isolated slab with 6 metal-atom layers built from bulk P21/c HfO2 in the (001) orientation, with 1 × (O replaced by 2 F) on each face per 26 Å² cell
functional: HSE06 on r²SCAN+rVV10 geometries
remark: not checked against measurements
surface energy σ (mean of both faces, relative to the crystal and free HF and H2O at 0 K): -0.02 J m-2
excess energy over the bulk monoclinic (P21/c) polymorph and free HF and H2O molecules at 0 K: -4.8 meV per cation
reaction energy ΔEr of the pristine film with HF, releasing H2O, per O replaced by 2 F (negative if favourable): -2.681 eV
magnitude of the vacuum potential step across the slab: 0.00 eV
change in ionization potential relative to the bare film (from the bulk VBM, averaged over both surfaces): -0.06 eV

isolated slab with 16 metal-atom layers built from bulk P21/c Hf0.5Zr0.5O2 in the (110) orientation, Hf and Zr in alternate planes, bare
functional: LDA on r²SCAN+rVV10 geometries
remark: not checked against measurements
surface energy σ (mean of both faces): 1.64 J m-2
excess energy over the monoclinic bulk crystal (space group P21/c): 245.1 meV per cation
E_rel of the parent crystal (reference: bulk monoclinic P21/c): 0.3 meV per cation
magnitude of the vacuum potential step across the slab: 0.12 eV

substrate-free ZrO2 film 7 cation layers thick, cut parallel to the (110) plane of the tetragonal P42/nmc crystal, indexed on a 3.6 × 3.6 × 5.2 Å cell, bare
functional: PBEsol on r²SCAN+rVV10 geometries
remark: not checked against measurements; it may have no barrier to the lower form; only metastable
surface energy σ (mean of both faces): 1.78 J m-2
excess energy over the monoclinic bulk crystal (space group P21/c): 497.7 meV per cation
magnitude of the vacuum potential step across the slab: 0.01 eV

free-standing TiO2(001) thin film (rutile, P42/mnm, 10 cation layers), 2×2 cell, with 4 HCl taken up on each face per 84 Å² cell
functional: LDA on r²SCAN+rVV10 geometries
remark: not checked against measurements
surface energy σ (mean of both faces, relative to the crystal and free HCl at 0 K): 0.12 J m-2
reaction energy per HCl taken up by the bare film (negative if exothermic): -1.928 eV